DFT results

We ran r2SCAN meta-GGA on the (211) surface of CeCu3Mn4O12 in Im-3 and found that its surface energy per unit area is 1.4 J m-2. When Hf2Ti2N3 in C2/m is calculated with r2SCAN meta-GGA, the calculated band gap is 0.0 eV. When interstitial arsenic in GeIn₂MgN₄ in I4̄2m, No. 121 is calculated with r2SCAN meta-GGA, the effective volume of one added arsenic atom is 24.2 Å^3 and the ΔM_tot of the cell on adding one As atom is 0.00 Bohr magnetons. When a (110)-oriented surface of cubic Laves phase Co₂Zr is calculated with r2SCAN meta-GGA, the surface energy per unit area is 2.4 J m-2. We ran r2SCAN meta-GGA on O₇Pb₂Y₂ in Fd3̄m, No. 227 and found that its density is 7.71 g/cm3, its formation energy with respect to competing phases is -35 meV atom⁻¹ and its E_coh per atom is 5.39 eV/atom. We ran r2SCAN meta-GGA on a (116)-oriented surface of Cu₃Pt₄Si in I4/mmm, No. 139 and found that its work function Φ is 5.1 eV. We ran r2SCAN meta-GGA on Zr2Ga3 in Fdd2 and found that its net spin moment is 0.0 μB/atom. When a (101̄0)-oriented surface of CuEr₃GeS₇ in P6₃, No. 173 is calculated with r2SCAN+rVV10 (remark: 4f levels left out), the electron affinity χ from a semilocal functional is 3.84 eV and the ionization potential (semilocal DFT) is 5.87 eV.